Calculated properties

Calculations on the band of the Hf-O stretch of O bonded to C and Hf (mixed with the Hf-C stretch of CH3 bonded to Hf; one mode per cell) at the reacting site after the step O-H* + Hf(MeCp)2Me(OMe) → O-Hf(MeCp)Me(OMe)* + MeCpH on hydroxylated α-cristobalite SiO$_{2}$(101) (single silanols, 4.9 OH/nm²) (supercell cross-section 1.6 nm²) with rev-vdW-DF2 (remark: the product may have lower forms) yield a ⟨d⟩ of the stretching bonds of 1.959 Å. Calculations on 4H-SiC (space group P6₃mc) with 1.56% of the Si atoms replaced by O (7.6×10²⁰ cm⁻³) (periodic dopant array (neutral), hexagonal site, first shell 4 C, lattice not relaxed for doping (undoped r2SCAN), Cs point group at the site, without SOC) with r²SCAN (remark: not checked against measurements; another form is close in energy, and other methods may prefer it) yield an O-projected weight of the conduction-band edge of 0.5 % and a conduction-band-edge spin splitting ΔE$_{c}$ (minority − majority) of 0.011 eV. Calculations on the reaction WCl5 → WCl4* + Cl* (dissociative adsorption) on pristine Cu(100) surface (periodic surface cell, 1.01 nm²) with r2SCAN+rVV10 (remark: not checked against measurements) yield an E$_{ads}$ before reaction (negative = bound) of -3.44 eV, an E(product) − E(separated reactants) of -3.40 eV and a reaction energy at the most stable site found, from separated reactants to product of -3.84 eV. With LAK ΔSCF on r2SCAN geometries, we obtain for an In atom (neighbours O at 2.14, 2.17, 2.19, 2.23, 2.30 and 2.34 Å; nearest metal In at 3.10 Å; 2.68 Å from the defect) at interstitial H (charge +1; as a hydroxyl; nearest metals In at 2.4 Å, In at 2.4 Å, In at 2.7 Å, Ga at 2.7 Å and Ga at 2.9 Å) in amorphous In-Ga oxide (In:Ga = 2:1) (remark: not checked against measurements; a learned potential made the glass; without the cell's charged background, about 0.2 eV higher per unit of positive charge) an In 3d binding energy relative to the average for indium in the defect-free film of 0.27 eV. With r2SCAN with half a core hole, we obtain for an O atom (neighbours Ga at 1.85 Å (which has 4 O), Zn at 1.98 Å (4 O), In at 2.17 Å (6 O)) in low-density a-InGaZnO$_{4}$ (ρ = 5.24 g/cm³) (defect-free, melt-quenched sample 8, broadened by 1 eV, energy scale aligned to the experimental peak of ZnO) (remark: not checked against measurements; a learned potential made the glass) an absolute height of the 1st of 2 peaks in the oxygen K-edge absorption spectrum of 1.33 Mb and an O K-edge XAS peak cross-section (peak 2 of 2) of 1.08 Mb. With r2SCAN+rVV10//rev-vdW-DF2, we obtain for SiHCl$_{3}$(ads) → SiHCl$_{2}$(ads) + Cl(ads) on Si-terminated NbSi$_{2}$(10$\bar{1}$2), N(CH$_{3}$)$_{2}$-precovered at 3.9 nm⁻² (cell cross-section 1.53 nm^2) (remark: not checked against measurements; the surface itself rearranges; the layer rearranges into a higher form than its reference, and a lower one may exist) a Δ$_{r}$E for separately adsorbed species of -0.24 eV. With optB88-vdW on rev-vdW-DF2 geometries, we obtain for an ordered monolayer of the carboxylic acid C11H5F17O2 (R-COOH → RCOO* + ½ H2, R = 1H,1H,2H,2H-perfluorodecyl) on pristine ZrN(100) (2.73 molecules/nm², 2 per cell) (remark: not checked against measurements; noisy by about 0.05 eV) a bare-surface work function Φ$_{0}$ of 2.71 eV. With r2SCAN on HSE06 geometries, we obtain for an Al dopant on a Ti site complexed with a F dopant on an O site in tetragonal strontium titanate (charge +1, spin 1/2, on the O site with 4 Sr and 2 Ti at a mean 2.49 Å, about C1 symmetry, nucleus: O with 2 Ti at 1.93 to 1.99 Å and 2 Sr at 2.65 to 2.66 Å, 2.83 Å from the atom with the most spin) (remark: some of the distortion may be the host's own) a nuclear quadrupole coupling constant of ¹⁷O of -1.10 MHz and a Voronoi spin population of the atom of 0.040 electrons. With PBE0-D3(BJ)/SMD//B3LYP-D4 with no outer waters, we obtain for the aqueous conversion of [Bi(C3H4N2)2(H2O)6]³⁺ (distorted dodecahedral, singlet, ligand bound by 2 ring N, protonated at ring N ×2) to [Bi(C3H4N2)2(H2O)5]³⁺ (pentagonal bipyramidal, singlet, ligand bound by 2 ring N, protonated at ring N ×2) (balanced by liquid water; ligand, in any protonation state: pyrazole) (remark: not checked against measurements) a standard Gibbs energy change (ΔG°, 25 °C) of -8.6 kJ mol⁻¹. With PBE0-D3(BJ)/SMD//B3LYP-D4, we obtain for the aqueous oxidation of the Si-P bond of Si(OH)3-PH2 (a cluster model of phosphorus-doped silicon) by H2O2 (extra explicit H2O: 3, etchant: 1 mol/L, reaction type: multistep oxidation) (remark: this method missed its lab check; a lower path may exist) a largest free energy barrier at 25 °C measured from the reactants or any preceding minimum of 94.5 kJ mol⁻¹ and a log₁₀(k$_{TST}$/s⁻¹) per bond (25 °C, [etchant] = 1 M) of -3.8. With r²SCAN, we obtain for germanium at the coincidence-lattice interface of iridium (111) with the oxygen-terminated (0001) face of α-quartz SiO$_{2}$ (interfacial solute density of one atom per 0.83 nm², 13:4 surface cells in coincidence at 13.9°, SiO$_{2}$ side strained by -0.4% and -0.4%) (remark: not checked against measurements; an idealized interface, with no sites tried inside the SiO2; the partner has distorted; may depend strongly on the coverage; the fracture surfaces are metastable; the bare oxygen-rich face may have a lower form) a free-surface segregation energy of a solute from a substitutional site in bulk Ir to the Ir fracture surface (negative if bound) of -1.89 eV. With collision-limit rate theory on r2SCAN-D4//ωB97X-D3(BJ), we obtain for the gas-phase protolysis ScCp2Cl + CH3OH → Sc(CH3O)Cp2 + HCl (remark: the same calculation in ωB97M-V missed its lab check on rates; no saddle was found, and the real rate may be far lower) a log10 of an upper limit on the rate constant (cm³ molecule⁻¹ s⁻¹) at 100 °C in the high-pressure limit of -17.3, a log10 of an upper limit on the rate constant (cm³ molecule⁻¹ s⁻¹) at 200 °C in the high-pressure limit of -15.9, a log10 of an upper limit on the rate constant (cm³ molecule⁻¹ s⁻¹) at 300 °C in the high-pressure limit of -14.9 and a log10 of an upper limit on the rate constant (cm³ molecule⁻¹ s⁻¹) at 400 °C in the high-pressure limit of -14.2. Calculations on a parallel bilayer of CdI2-type ZnBr2 on HfSe2 in AbC BcA stacking (sites lettered from the bottom, anions in capitals, strained to a common lattice) with DFT-LDA (remark: not checked against measurements) yield a VBM relative to the vacuum level above of -5.470 eV and a conduction band edge with respect to the vacuum level above the slab of -5.225 eV. Calculations on the reaction GeH2C4H9* → GeH3* + CH2C(CH3)2(g) (β-hydride elimination; the group's β H atom goes to the Ge atom that bore the alkyl) at the two atoms of one dimer (Ge-GeH2C4H9 and Ge-H) on otherwise H-covered Si(001)-2×1, with its top layer of Ge (slab area 2.36 nm² per cell) with transition-state theory on RPBE//r2SCAN+rVV10 (remark: not checked against measurements) yield a common logarithm of the barrier-crossing rate coefficient in s⁻¹ at 400 °C of -10.2, a common logarithm of the barrier-crossing rate coefficient in s⁻¹ at 600 °C of -4.8, a common logarithm of the barrier-crossing rate coefficient in s⁻¹ at 800 °C of -1.3 and a common logarithm of the barrier-crossing rate coefficient in s⁻¹ at 1000 °C of 1.0. With r²SCAN, we obtain for S on Ge's site next to interstitial O in diamond-cubic Ge in Fd-3m (at the measured lattice, charge +2, Cs symmetry, local vibrational mode: the 2nd highest of 3) a kinetic energy distribution (KED) fraction for the O atom in the defect of 0.59, a squared amplitude of the normalized mass-weighted eigenvector on a Ge atom 1.75 Å from the defect O of 0.21, a squared amplitude of the normalized mass-weighted eigenvector on a Ge atom 1.80 Å from the defect O of 0.19 and a tilt of the defect O atom's oscillation direction away from ⟨111⟩ of 12 deg. With r2SCAN + T-matrix and Boltzmann transport, we obtain for Si on O's site in bixbyite In2O3 in Ia-3 (charge +4, Si relaxed off the site, like an interstitial beside a vacancy, no free-carrier scattering, 1e20 defects/cm³) (remark: this method missed its lab check on dopants that give free carriers) a mean inverse phonon lifetime at 0.5 THz from the defect mass difference alone of 0.00017 ns⁻¹, a mean inverse phonon lifetime at 1 THz from the defect mass difference alone of 0.0026 ns⁻¹, a mean inverse phonon lifetime at 1.5 THz from the defect mass difference alone of 0.013 ns⁻¹, a mean inverse phonon lifetime at 2 THz from the defect mass difference alone of 0.042 ns⁻¹, a mean inverse phonon lifetime at 3 THz from the defect mass difference alone of 0.15 ns⁻¹ and a mean inverse phonon lifetime at 4 THz from the defect mass difference alone of 0.20 ns⁻¹. Calculations on gaseous CuHF (name: fluorohydridocopper) with binary-encounter-Bethe (BEB) theory on Hartree-Fock orbitals with an ωB97M-V threshold (remark: not checked against measurements) yield a total electron impact ionisation cross-section at 200 eV of 4.24 Å². Calculations on a F dopant on an O site complexed with a Zr-site vacancy in zircon (ZrSiO$_{4}$) (charge 0, spin 1/2, about C1 symmetry, nucleus: O with 1 Si at 1.69 Å and 1 Zr at 2.41 Å, with the most spin) with HSE (remark: this charge is never the stable one) yield an a$_{iso}$(¹⁷O) of -39.7 MHz, a ¹⁷O dipolar hyperfine coupling T (A∥ = a$_{iso}$ + 2T) of -132 MHz, a nuclear quadrupole coupling constant of ¹⁷O of -14.9 MHz, an asymmetry parameter η of 0.31, a Voronoi spin population of the atom of 0.897 electrons and a s-orbital spin population in the atom's PAW sphere of 0.011 electrons. Calculations on the reaction Te-O + NH3 → Te-NH2 + H-O of one molecule with one Te-O bond in amorphous TeO2 (at one 2.03 Å bond picked as typical, with the attacked Te bonded to 4 O, and the leaving O to 2 Te at an angle of 123° to the bond) with PBE0-D3(BJ) on r2SCAN+rVV10 geometries (remark: not checked against measurements; a learned potential made the glass; other bonds change too) yield an E(pre-reaction complex) − E(empty glass) − E(free molecule) of -0.30 eV. Calculations on an ordered monolayer of the carboxylic acid C12H24O2 (R-COOH → RCOO* + H*, R = undecyl, H* on a surface anion) on clean wurtzite ZnO(10$\bar{1}$0) with optB88-vdW on rev-vdW-DF2 geometries (remark: not checked against measurements; a small difference, which magnifies errors) yield a reaction energy ΔE$_{r}$ per molecule inserted into the monolayer (from 2.98 to 3.98 molecules/nm², negative if downhill) of -2.6 eV and a reaction energy ΔE$_{r}$ per molecule inserted into the monolayer (from 3.98 to 4.47 molecules/nm², negative if downhill) of -2.5 eV. Calculations on the aqueous cleavage of the Zr-N bond of ZrF3-NHZr(OH)3 (a cluster model of the oxidised surface of a nitride of Zr) by water (3 further explicit waters, in pure water, hydrolysis) with ωB97M-V/SMD//B3LYP-D4 (remark: this method missed its lab check; the change with temperature is unreliable; the metal has fewer neighbors than in many solids, so may react far more easily than its film; the metal may hold too few waters; ωB97M-V's barriers on metals are below measured ones; forms with a further bridge, which can be much lower, were left out) yield a largest free energy barrier at 80 °C measured from the reactants or any preceding minimum of 58.1 kJ mol⁻¹, a per-bond log10 TST rate (rate in s⁻¹) in water alone at T = 80 °C of 4.3, a largest free energy barrier at 160 °C measured from the reactants or any preceding minimum of 57.9 kJ mol⁻¹ and a per-bond log10 TST rate (rate in s⁻¹) in water alone at T = 160 °C of 6.0. With r2SCAN molecular dynamics, we obtain for one impact of a neutral 25 eV Ar atom on TiN(111), with a full layer of O in the places of the next N (incident along the normal, on a line that passes 0.46 Å from O 0.9 Å above the top and 1.34 Å from Ti at the top, slab at 0 K) (remark: not checked against measurements; one trajectory, not a mean) a number of substrate bonds left broken of 0.00. With RPBE//rev-vdW-DF2, we obtain for the reaction Hdmap* → dmap* + H* on Al-terminated Ni2Al3(10-11) (Hdmap: 1-dimethylamino-2-propanol, dmap: 1-dimethylamino-2-propoxide) a forward barrier E$_{a}$,fwd, referenced to the adsorbed reactant of 0.27 eV and an apparent activation energy relative to the gas-phase reactant of 0.13 eV. Calculations on W on Sr's site in Aurivillius-phase SrBi2Ta2O9 in Cmc21 with HSE (remark: a further charge may be stable) yield a highest stable defect charge state of 4 e and a q$_{min}$ (lowest stable charge state) of 0.00 e. With r²SCAN, we obtain for Li hopping between interstitial positions in ZrB$_{2}$ (zirconium diboride) in P6/mmm (remark: not checked against measurements; may not be converged with the cell's size) a transition-state solution energy of Li, highest saddle, vs. elemental bulk Li of 6.80 eV. With harmonic transition-state theory on RPBE//rev-vdW-DF2, we obtain for Al(CH$_{3}$)$_{2}$ClI* dissociation to Al(CH$_{3}$)$_{2}$Cl* + I* on the (110) face of Al-terminated D0₂₃ (ZrAl3-type) ZrAl$_{3}$ (remark: the saddle is mainly another motion than the bond's breaking) a log10 k$_{fwd}$ (s⁻¹) at 200 °C of 6.9, a log10 k$_{fwd}$ (s⁻¹) at 300 °C of 7.9, a log10 k$_{fwd}$ (s⁻¹) at 400 °C of 8.7 and a log10 of the reverse rate constant in s⁻¹ at 300 °C, per site at unit coverages of 5.3. Calculations on the aqueous cleavage of the Ti-N bond of Ti(OOH)(OH)2-NHTi(OH)3 (a cluster model of titanium nitride in peroxide) by H2O2 (keeping its O-O bond) (extra explicit waters: 3, etchant: 1 M, path: new group binds to the metal first) with ωB97M-V/C-PCM//B3LYP-D4 (remark: this method missed its lab check; includes the metal's uptake of water; the metal may hold too few waters; forms with a further bridge, which can be much lower, were left out) yield a relative Gibbs energy of the post-reaction complex (25 °C, separated reactants as zero) of -116.3 kJ mol⁻¹. With r2SCAN-D4/SMD//B3LYP-D4, we obtain for NH$_{2}$O⁻-induced rupture of the Si–C bond of SiF$_{3}$-CH$_{2}$SiH$_{3}$ (a molecular model of SiC or SiCO) in aqueous media (3 additional explicit H₂O, etchant at 1 mol L⁻¹, associative reaction path) (remark: this method missed its lab check; no saddle was found, so a constrained structure stands in for it) a free energy of TS1 with respect to the isolated reactants at 25 °C (Si–O formation with 2 H transfers) of 43.3 kJ mol⁻¹. Calculations on the reaction Si-O + HBr → Si-Br + H-O of one molecule with one Si-O bond in La$_{2}$Si$_{2}$O$_{7}$ in the amorphous state (at one 1.68 Å bond of the attacked SiO4 unit, selected for low transition-state energy, the leaving O bound to 2 Si and 1 La at 115° and 122° from the bond) with PBE0-D3(BJ) on r2SCAN+rVV10 geometries (remark: a learned potential made the glass; the molecule splits at another bond first) yield a calculated HOMO–LUMO gap of the product cell at Γ of 6.41 eV. Calculations on the aqueous conversion of [Mn(H3SiO4)(OH)(H2O)4] (octahedral, sextet, ligand bound by 1 O, protonated at O ×3) to [Mn(H3SiO4)(OH)(H2O)3] (trigonal bipyramidal, sextet, ligand bound by 1 O, protonated at O ×3) (balanced by liquid water; ligand, in any protonation state: silicate) with r2SCAN-D4/SMD//B3LYP-D4 with no outer waters (remark: not checked against measurements) yield a standard Gibbs energy change (ΔG°, 25 °C) of 1.4 kJ mol⁻¹. Calculations on an interstitial Pt impurity in hydrogenated silicon nitride dielectric (amorphous SiN:H, [H] = 20 at.%) (charge state +4, E$_{F}$ at midgap, averaged over the lowest-energy site of each cell) with HSE06 on r2SCAN geometries (remark: not checked against measurements; the glass is a bond-switching model; charge or spin leaves the guest in some cells; the guest binds to a flaw of the glass in some cells) yield a solution energy relative to a free Pt atom of 3.34 eV. Calculations on an ordered monolayer of the carboxylic acid C13H23F3O2 (R-COOH → RCOO* + H*, R = 12,12,12-trifluorododecyl, H* on a surface anion) on bare (101) surface of anatase TiO$_{2}$ (3.88 molecules/nm², 3 per cell) with rev-vdW-DF2 (remark: this kind of calculation missed its lab check; such changes were mostly too negative; protons moved, so the layer isn't quite the equation's product) yield a coating-induced vacuum level shift without band bending of -0.29 eV.